EuZnSbF (P4/nmm)
functional: r²SCAN
formation enthalpy: -1.93 eV per atom

F₅FeRb₂ (P4/mmm)
functional: HSE06
formation enthalpy: -2.84 eV per atom

Ge₄Ni₃TlY₂ (P-4m2)
functional: AM05
remark: doubtful: it includes the strain energy of another functional's geometry
formation enthalpy: -0.55 eV per atom

CsMnO₆Ru (P-31m)
functional: PBEsol
formation enthalpy: -1.31 eV per atom

Ti6MoCo5 (Immm)
functional: mBEEF
remark: doubtful: it includes the strain energy of another functional's geometry
formation enthalpy: -0.46 eV per atom

NiRu (Pm-3m)
functional: PBEsol
formation enthalpy: 0.28 eV per atom

TaCo3 (I4/mmm)
functional: r²SCAN
formation enthalpy: -0.01 eV per atom

Li2I3BrF2 (I4mm)
functional: PBEsol
formation enthalpy: -1.12 eV per atom

O₂SrZn (Cmcm)
functional: r²SCAN
formation enthalpy: -2.32 eV per atom

MgPRb (P4/nmm)
functional: PET-OMAD-S (machine-learned potential)
formation enthalpy: -0.63 eV per atom

AuGaZn₂ (P4/mmm)
functional: RPA@r2SCAN
formation enthalpy: -0.11 eV per atom

HgFeC4N4S4 (I-4)
functional: MS-B86bl
remark: doubtful: it includes the strain energy of another functional's geometry
formation enthalpy: 0.25 eV per atom